Calculated properties

Within r2SCAN ΔSCF, Al-site vanadium in aluminum nitride (charge +2, atom: Al with 4 N at 1.87 to 1.98 Å, 3.1 Å from the defect) (remark: such values missed their lab check, which had only other elements) is found to have an Al 2p binding energy shift with respect to the pristine bulk of 1.14 eV, an initial-state component of the aluminum 2p XPS chemical shift, referenced to the defect-free host of 1.19 eV and a ΔEB(Al 2p) due to final-state effects (vs. the pristine host) of -0.05 eV.